Calculated properties

[r2SCAN ΔSCF on r2SCAN+rVV10 geometries] SiO2 (amorphous, 4.1 surface OH per nm²), N atom (in C4H12N2Sn; bonded to 2 C and Sn; accepting an H bond from O) of the adsorbed product of the step O-H* + O-Sn(NMe2)3* → (O)2Sn(NMe2)2* + HNMe2 (earlier: Sn(NMe2)4 binds at O-H and loses NMe2 as HNMe2), coverage 0.69 per nm² (remark: its lab check passed, but had no case like this; one small patch, and a learned potential made the glass; the surface is metastable, as it has a lower form; the product may have lower forms): BE(N 1s) relative to E_vac of the surface prior to adsorption (single-line experimental calibration) = 404.90 eV
[rev-vdW-DF2] cymene adsorbed on Ru(0001), cymene: p-cymene (remark: this method missed its lab check): adsorption energy E_ads (negative = bound) = -2.75 eV, ΔE_form (ref. CH4(g) and H2(g)) = 5.86 eV
[HISS] baddeleyite (zirconium dioxide), mercury-on-zirconium substitution (Hg_Zr), net spin 0 μB at charge +2 and 1 μB at charge +1 (remark: such values missed their lab check): Franck–Condon energy E_FC in final charge state +2, from the ground-state geometry of initial charge state +1 = 1.16 eV, Huang–Rhys factor in charge state +2, starting from the geometry of charge state +1 = 30, 1D effective phonon energy ħΩ, charge +2, +2/+1 CCD = 33 meV, Franck–Condon energy E_FC in final charge state +1, from the ground-state geometry of initial charge state +2 = 1.31 eV, Huang–Rhys factor in charge state +1, starting from the geometry of charge state +2 = 40, 1D effective phonon energy ħΩ, charge +1, +2/+1 CCD = 28 meV
[r2SCAN+rVV10] bulk InF3 (R-3c), etch reaction InF3(s) + 2 CO(g) → InF3(CO)2(g): overall reaction energy per removed atom = 2.65 eV
[r2SCAN meta-GGA] am-InGaZnO4, In atom (bonded to 4 O; 2.61 Å from the defect) at interstitial H (charge +1; as a hydroxyl; nearest metals In at 2.4 Å, Zn at 2.5 Å, Zn at 2.6 Å, In at 2.6 Å and Ga at 2.7 Å) (remark: such values missed their lab check, which had only other elements; a learned potential made the glass): indium-115 quadrupolar coupling C_Q = -175 MHz, EFG asymmetry parameter η = 0.82
[ωB97M-V//ωB97X-D3(BJ)] gaseous Mo(CO)(PH3)⁻, rearranged, anion of: carbonyl(phosphine)molybdenum: GS spin multiplicity = 2
[transition-state theory on optB88-vdW//r2SCAN+rVV10 (no better than guessing on published processes)] Ru(0001) (clean) vs. a-HfO2 (6.7 OH nm⁻²), initial uptake of dichlorobis(cyclopentadienyl)hafnium after the inhibitor (dimethylamino)trimethylsilane (100 Pa; a layer with a one-molecule gap in each cell wherever it stays), precursor at 10 Pa (remark: r2SCAN+rVV10 missed its lab check on sticking probabilities; first steps on ideal surfaces, not a film's selectivity; one patch of a glass that a learned potential made; the limits are for a further step that takes 1 s or no time; this approach missed its lab check on selectivity; uptake on HfO2 is rough; uptake on Ru(0001) is rough): log10 uptake-rate ratio, Ru(0001) over HfO2, at 150 °C (lower bound) = -0.1, log10 uptake-rate ratio, Ru(0001) over HfO2, at 250 °C (lower bound) = 4.3, upper estimate of log10 of the uptake rate on Ru(0001) relative to HfO2 at 150 °C = 7.9, upper estimate of log10 of the uptake rate on Ru(0001) relative to HfO2 at 250 °C = 7.3
[scalar-relativistic Hartree-Fock] isolated Zr⁰–I⁰ atom pair, lowest electronic state found, relative to the separate atoms (remark: not checked against measurements): interatomic potential energy U(r) at r = 2.4 Å = -1.747 eV
[HSE06-D3(BJ)//r2SCAN+rVV10] β-Si3N4(0001) surface terminated with 6.0 OH nm⁻² and 6.0 NH nm⁻², tetrakis(dimethylamido)hafnium adsorbed on a full inhibitor layer of (dimethylamino)trimethylsilane (bound by SiMe3(NMe2) + H* → SiC3H9* + C2H7N; 2.0 per nm²), 1.50 nm² cell (remark: not checked against measurements; the slab has a lower form): molecular ΔE_ads (negative for binding) = -0.59 eV
[PBEsol + transition-state theory with r2SCAN vibrations] Al3Y (P63/mmc), stoichiometric crystal (remark: the same calculation in r2SCAN missed its lab check on diffusion in compounds; a lower path may exist): local Arrhenius slope −k_B ∂ln D/∂(1/T) at 300 °C for net-transport, non-tracer D of Y along c = 4.54 eV, log10 of the mass-transport (non-tracer) diffusion coefficient of Y along the c axis in cm²/s at 100 °C = -59.1, log10 of the mass-transport (non-tracer) diffusion coefficient of Y along the c axis in cm²/s at 300 °C = -37.7, log10 of the mass-transport (non-tracer) diffusion coefficient of Y along the c axis in cm²/s at 400 °C = -31.7
[LC-ωPBE-D3(BJ)/SMD//B3LYP-D4 with no outer waters] aqueous conversion of [CrCl2(H2O)3] (square pyramidal, quintet) to [CrCl2(H2O)2] (square planar, quintet), balanced by liquid water (remark: not checked against measurements): standard ΔG at 25 °C = 0.2 kJ mol⁻¹
[r2SCAN+rVV10] H-passivated Si(100)-2×1 surface made up of H–Si–Si–H dimers, band of the twist of CH2 bonded to C and Si (mixed with the rock of CH3 bonded to C; the lower in wavenumber of 2 such; one mode per cell) at the reacting site after the step Si-H* + Si(nPr)Cl3 → Si-Si(nPr)Cl2* + HCl, 1.2 nm² cell (remark: the product may have lower forms): harmonic frequency ω = 1001 cm^-1, ν̃_harm with H replaced by ²H = 733 cm^-1
[TASK on r2SCAN geometries] bismuth-doped Si3Ge (P-4m2) containing 7.5×10²⁰ cm⁻³ of substitutional Bi_Si (2.08% of that sublattice), ordered alloy, periodic array of neutral dopants, site beside 2 Si and 2 Ge, at the undoped r2SCAN lattice, site symmetry mm2, no spin-orbit coupling (remark: not checked against measurements; another form is close in energy, and other methods may prefer it): zone-folding-corrected Fermi velocity ratio v_F(doped)/v_F(undoped band) = 0.98, retained spectral weight (unfolded band, Fermi surface) = 80 %, Bi-derived fraction of the band at the Fermi level E_F = 8.5 %, fraction of the band on the replaced host atom prior to doping, at the Fermi surface = 1.5 %
[r2SCAN on r2SCAN+rVV10 geometries] clean InP(110), N atom (in C2H6N; bonded to 2 C, and to In of the surface) of the adsorbed product of the step Hf(NMe2)4 → Hf(NMe2)3* + NMe2*, coverage 0.68 per nm² (remark: the product may have lower forms): net Bader charge of the nitrogen atom in the ground state = -1.24 e, net Bader charge of the core-ionized nitrogen atom, core-hole charge included = -1.18 e, Bader electron gain ΔN of the adsorbate in response to core ionization (overestimates the transferred charge) = 0.32
[B3LYP-D4/C-PCM with no outer waters] aqueous [Pd(C2H4NO2)(H2O)2]⁺ ion, square planar, singlet, ligand bound by 1 amine N and 1 carboxyl O; ligand, in any protonation state: glycinate (remark: a structure keeps a stray imaginary mode): highest harmonic vibrational frequency = 3787 cm^-1
[CCSD(T)//PBE0-D3(BJ)] the gas-phase reaction AlMe2Cl + NH3 → AlMeCl(NH2) + CH4 (remark: not checked against measurements): molar enthalpy of reaction, Δ_rH_m, at 298 K = -98.1 kJ mol⁻¹